We ran TASK on a Si vacancy close to the SiO$_{2}$/strained Si$_{0.75}$Ge$_{0.25}$(001) interface (in-plane lattice constant of Si) (3.5 Å deep in Si$_{0.75}$Ge$_{0.25}$ from interface 1, site coordinated by 1 Ge and 3 Si) (remark: one site in one model; one charge is only metastable; the defect moves or rebonds away from this site; a nearby site is lower; a lower state of another sort isn't counted; includes a wider rearrangement of the stack; the same calculation in HSE06 missed its lab check) and found that its Fermi level position above the Si$_{0.75}$Ge$_{0.25}$ VBM where the stable charge state changes between +2 and 0 is -0.30 eV.